Formula, System, Method, Remark, Result
Zr adatom on substrate-free graphene with a nanopore of four missing atoms (one C and its three nearest neighbours), at the saddle point for penetration through the sheet, r2SCAN+rVV10, -, distance from the sheet's mid-plane 0.02 Å; Bader charge of Zr 2.15 e; Hirshfeld moment of Zr 0.00 μB; net spin moment 0 μB; shortest Zr-C distance 2.33 Å; deformation energy of the sheet 5.08 eV
single Ir atom on free-standing graphene with a C monovacancy whose 3 edge atoms are substituted by N, at the saddle point for penetration through the sheet, r2SCAN+rVV10, -, distance from the sheet's mid-plane 0.01 Å; Bader charge of Ir 0.77 e; Hirshfeld moment of Ir 0.00 μB; net spin moment 0 μB; shortest Ir-N distance 1.82 Å; shortest Ir-C distance 2.32 Å
single Na adatom on suspended graphene containing a divacancy with its 4 edge atoms alternately replaced by N and O, where the atom settles on the sheet, r2SCAN+rVV10, this method missed its lab check, distance from the sheet's mid-plane 1.28 Å
one V atom on a free-standing trigonal-prismatic (1H) WS₂ monolayer lacking one S atom in the upper face and the S atom directly beneath it, at the saddle point for penetration through the sheet, r2SCAN+rVV10, -, distance from the sheet's mid-plane 0.37 Å; Bader charge of V 0.63 e; Hirshfeld moment of V 0.24 μB; net spin moment 1 μB; shortest V-W distance 2.16 Å; shortest V-S distance 2.52 Å
one V atom on free-standing monolayer h-BN with a four-atom hole (one N and its three neighbours) whose 6 rim atoms each carry one H, where it lands, r2SCAN+rVV10, this method missed its lab check, distance from the sheet's mid-plane 2.36 Å
individual Co atom on free-standing graphene with a pore-6 defect (six atoms of one ring removed) and 6 O substitutionals on the rim sites, where the atom settles on the sheet, r2SCAN+rVV10, this method missed its lab check, distance from the sheet's mid-plane 0.47 Å
one Li atom on free-standing monolayer 1H-MoS2 with one Mo vacancy, where it lands, r2SCAN+rVV10, this method missed its lab check, distance from the sheet's mid-plane 2.45 Å
one Ir atom on free-standing pristine monolayer 1H-WS2, at the transition state for passing through, r2SCAN+rVV10, -, distance from the sheet's mid-plane 0.55 Å; Bader charge of Ir -0.04 e; Hirshfeld moment of Ir 0.23 μB; net spin moment 1 μB; shortest Ir-S distance 2.30 Å; shortest Ir-W distance 2.43 Å
individual Ga atom on a free-standing 1H-TaS₂ membrane with a single-atom Ta vacancy, at the saddle point for penetration through the sheet, rev-vdW-DF2, -, distance from the sheet's mid-plane 2.66 Å; Bader charge of Ga 0.74 e; Hirshfeld moment of Ga 0.00 μB; net spin moment 0 μB; shortest Ga-S distance 2.34 Å; deformation energy of the sheet 0.62 eV
one Fe atom on free-standing pristine monolayer 1H-MoSe2, at the transition state for passing through, r2SCAN+rVV10, -, distance from the sheet's mid-plane 1.70 Å; Bader charge of Fe 0.46 e; Hirshfeld moment of Fe 2.41 μB; net spin moment 2 μB; shortest Fe-Mo distance 2.17 Å; shortest Fe-Se distance 2.22 Å
lone Ru adatom on suspended monolayer graphene with a Stone-Wales defect, at the saddle point for penetration through the sheet, r2SCAN+rVV10, -, distance from the sheet's mid-plane 0.66 Å; Bader charge of Ru 0.79 e; Hirshfeld moment of Ru 1.13 μB; net spin moment 2 μB; shortest Ru-C distance 1.88 Å; deformation energy of the sheet 8.30 eV
one Mn atom on defect-free freestanding single-layer 1H-WSe₂, at the saddle point for penetration through the sheet, r2SCAN+rVV10, -, distance from the sheet's mid-plane 1.88 Å; Bader charge of Mn 0.70 e; Hirshfeld moment of Mn 3.45 μB; net spin moment 3 μB; shortest Mn-Se distance 2.27 Å; shortest Mn-W distance 2.35 Å
"In single atom + V_S(top) + V_S(bottom), same column, in free-standing 1H-TaS₂ monolayer", where the atom settles on the sheet, rev-vdW-DF2, the same calculation in r2SCAN+rVV10 missed its lab check, distance from the sheet's mid-plane 2.99 Å
Rh adatom on free-standing DV-graphene, at the saddle point for penetration through the sheet, r2SCAN+rVV10, -, distance from the sheet's mid-plane 0.00 Å; Bader charge of Rh 0.58 e; shortest Rh-C distance 1.86 Å; deformation energy of the sheet 2.45 eV
one Sc atom on substrate-free graphene with a V6 hole (one C6 ring removed) and one H attached to each of its 6 rim atoms, where the atom settles on the sheet, r2SCAN+rVV10, this method missed its lab check, distance from the sheet's mid-plane 1.77 Å
lone Bi atom on a free-standing graphene sheet with a 555777-type double vacancy, at the saddle point for penetration through the sheet, r2SCAN+rVV10, -, distance from the sheet's mid-plane 0.04 Å; Bader charge of Bi 1.46 e; Hirshfeld moment of Bi 0.00 μB; net spin moment 0 μB; shortest Bi-C distance 2.07 Å; deformation energy of the sheet 10.84 eV
one Fe atom on free-standing monolayer h-BN with a six-atom hole (one ring) whose 6 rim atoms each carry one H, where it lands, r2SCAN+rVV10, this method missed its lab check, distance from the sheet's mid-plane 1.50 Å
one Zr atom on free-standing single-layer 1H-MoS₂ with a lone substitutional Nb on one Mo position, where the atom settles on the sheet, r2SCAN+rVV10, this method missed its lab check, distance from the sheet's mid-plane 3.26 Å
one Ag atom on free-standing graphene with a Stone-Wales defect, at its deepest site, r2SCAN+rVV10, the atom heals the defect, distance from the sheet's mid-plane 2.77 Å; Bader charge of Ag 0.01 e; Hirshfeld moment of Ag 0.86 μB; net spin moment 1 μB; shortest Ag-C distance 2.76 Å
"Ti single atom + V_Se(top) + V_Se(bottom), same column, in free-standing 1H-WSe₂ monolayer", at the saddle point for penetration through the sheet, r2SCAN+rVV10, -, distance from the sheet's mid-plane 0.80 Å; Bader charge of Ti 1.16 e; Hirshfeld moment of Ti 0.00 μB; net spin moment 0 μB; shortest Ti-W distance 2.50 Å; shortest Ti-Se distance 2.62 Å
one W atom on free-standing monolayer h-BN with a single B vacancy whose 3 rim atoms are replaced by O, where it lands, r2SCAN+rVV10, this method missed its lab check, distance from the sheet's mid-plane 2.54 Å
"one Pd atom on free-standing graphene with a single C vacancy, at 4% biaxial tension", where it lands, r2SCAN+rVV10, this method missed its lab check, distance from the sheet's mid-plane 1.01 Å
lone Ar atom on a substrate-free pristine SiO₂ bilayer with a hexagonal lattice, at the bottom of the physisorption potential well, r2SCAN+rVV10, -, distance from the sheet's mid-plane 4.42 Å; Bader charge of Ar 0.00 e; shortest distance from the guest Ar to the sheet's O 3.47 Å; largest displacement of an atom of the sheet 0.03 Å; net spin moment 0.00 μB
one Ta atom on free-standing pristine monolayer 1H-MoTe2, at the transition state for passing through, r2SCAN+rVV10, the top is a crossing of two electronic states, distance from the sheet's mid-plane 2.97 Å; Bader charge of Ta 0.76 e; shortest Ta-Te distance 2.59 Å; shortest Ta-Mo distance 2.93 Å; deformation energy of the sheet 1.00 eV